Simulation summary

aqueous Ga-As scission with H₃PO₄ as the etching species (Ga(OH)₂(H₂O)-AsH₂ cluster for GaAs), 4 further explicit waters, etchant at 1 mol/L, a path on which the metal first binds the new group by ωB97M-V/SMD//B3LYP-D4 (remark: this method missed its lab check; includes the metal's uptake of water; the metal may hold too few waters) → electronic energy of the third transition state relative to the separated reactants (Ga-As breaks) -73.9 kJ/mol
Si–O bond-breaking reaction between H₃PO₄ and Si(OH)₂F-OH with participation of H₃O⁺ under aqueous conditions, 3 further explicit waters, etchant at 1 mol/L, its parts already together, associative path by ωB97M-V/SMD//B3LYP-D4 (remark: this method missed its lab check) → electronic energy of the third transition state relative to the separated reactants (Si-O breaks) -22.7 kJ/mol, electronic energy of the product complex relative to the separated reactants -50.9 kJ/mol
Si-Si bond cleavage in Si(SiH₃)F₂-SiH₃ (a cluster model of silicon) by HF₂⁻ in aqueous solution, 6 further explicit waters, etchant at 1 mol/L, associative path by ωB97M-V/SMD//B3LYP-D4 (remark: this method missed its lab check; no saddle was found, so a constrained structure stands in for it) → electronic energy of the third transition state relative to the separated reactants (Si-Si breaks) -15.0 kJ/mol